DFT results

hexagonal KSb4SnTa3 (P6/mmm) / r2SCAN+rVV10 / magnetic moment 0.00 μB/atom
rock-salt CsH (Fm-3m) / HSE06 / computed band gap 3.22 eV [measured: band gap 4.4 eV (at zero pressure)]
F–Si(O)–Si–H dimers at +1% strain / Quantum ESPRESSO (PBE, equivalent core) / Si 2p shift of the right atom -0.01 eV
H3C–Si(CH2)–NH–Si–H dimers at +1.5% strain / PBE / strain and crowding energy 1.41 eV per dimer / ionisation energy 3.63 eV
WSe2 grown in a hydrogen ambient (10^−3.5 bar, 1100 °C, anion share 0.3) with Ta at a doping level of 10^20.65 cm⁻³ and given a post-growth anneal at 425 °C / HSE06 defect energies with mass action / log10 of the holes per cm³ 20.65 / log10 of the solubility per cm³ 20.99 / supersaturation -0.232 eV
cubic Ge6O12Xe (I-43m) / HSE06 / computed least direct gap 5.27 eV
cubic LiPt7 (Fm-3m) / PBE / computed band gap 0.00 eV
tetragonal AlCuGeSe4 (I-4) / HSE06 / computed least direct gap 2.18 eV
monoclinic BiO2Tl (P2/c) / r2SCAN+rVV10 / computed least direct gap 1.39 eV
BaSi2 (P6/mmm), (0001) surface, another cut / PBE / surface energy 0.84 J/m2
ilmenite sodium bismuthate (R-3), gap: HSE06, wavelength: 589, thickness: 500 / r2SCAN / computed Kane energy of the transition across the least direct gap 0.00 eV
orthorhombic AcGe2Ni (001) (Cmcm), non-spin-polarized / r2SCAN / surface energy 1.06 J/m2
orthorhombic AlLiO4Si (121) (Imma) / r2SCAN / surface energy 1.61 J/m2
monoclinic Ba2Br5Cs (P21/c) / r2SCAN+rVV10 / density 4.56 g/cm³ / energy above competing phases -7 meV/atom / cohesive energy 4.02 eV/atom [measured: Ba2Br5Cs (P21/c): density 4.48 g/cm³ (single crystal, Eu-doped)]
rhombohedral yttrium orthoaluminate (R-3c) / r2SCAN / magnetic moment 0.00 μB/atom
60 nm of Ge with 2×10²⁰ cm⁻³ Ga on 1×10¹⁶ cm⁻³ As, after 0.2 s at 750 °C / VASP (LDA) / active dopant at the surface 19.8 10¹⁹ cm⁻³
hexagonal Br6Cs2LiSc (P-6m2) / r2SCAN+rVV10 / formation energy -1.99 eV/atom
DyCoAl4Si2 (P4/mmm) / r2SCAN (remark: 4f moments left out) / magnetic moment 0.00 μB/atom
cubic Al2As3K3 (100) (F-43m) / r2SCAN+rVV10 / surface energy 0.19 J/m2
BiTiO3Br (C2/m) / HSE06 / computed band gap 3.42 eV
hexagonal GaNiZr (P-62m), hydrogen at an interstitial site / r2SCAN / binding energy of one added H atom 0.58 eV / volume that one added H atom takes up 2.2 Å³ / change of the cell's net moment with one H atom added 0.00 μB
orthorhombic BCuSSe (Pna21) / r2SCAN / density 4.96 g/cm³ / energy above competing phases 33 meV/atom / cohesive energy 4.20 eV/atom
hexagonal Pd2PtSc3Sm3 (P-62m), hydrogen at an interstitial site / r2SCAN / binding energy of one added H atom 0.75 eV / volume that one added H atom takes up 1.1 Å³
tetragonal PbPd2Y5 (I4/mcm), hydrogen at an interstitial site / r2SCAN / binding energy of one added H atom 1.22 eV / volume that one added H atom takes up -0.1 Å³ / change of the cell's net moment with one H atom added 0.00 μB
CuAl2-type FeZr2 (101), non-spin-polarized / PBE / surface energy 1.81 J/m2
trigonal CdCl6Hg2 (P-31m) / r2SCAN+rVV10 / density 5.33 g/cm³ / energy above competing phases 20 meV/atom / cohesive energy 2.21 eV/atom
AlPO4 molecular sieve with the ATO structure at 8 bar and 360 K, undiluted CF4 feed / our DFT code (r2SCAN-D4) / heat of adsorption 33.4 kJ/mol
tetragonal Ge2Ni2Th (103) (I4/mmm) / RPBE / adsorption energy of H by RPBE 0.01 eV / adsorption energy of N by RPBE -0.53 eV / adsorption energy of H less that of N by RPBE 0.54 eV
ScHf10N12 (P-31m), (2-1-11) surface, another cut / r2SCAN / surface energy 2.18 J/m2
cubic potassium magnesium chloride (Pm-3m) / r2SCAN+rVV10 / formation energy -2.27 eV/atom
GeO2 with 10^15 gallium dopant atoms per cubic centimetre, synthesized at 1100 °C with the anion share set to 1 / our DFT code (r2SCAN) / Fermi level at 300 K 0.275 eV / log10 of the solubility per cm³ 20.53
hexagonal CFPa (P63mc) / r2SCAN / formation energy -1.98 eV/atom